Calculated properties

| compound | symmetry | theory | remark | energy of mixing from PdNiSn and PdNiGe in the P21/m structure [meV/atom] |
|---|---|---|---|---|
| ordered PdNiSn$_{0.5}$Ge$_{0.5}$ | #2 | BEEF-vdW | doubtful: it includes the strain energy of another functional's geometry | 33.23 |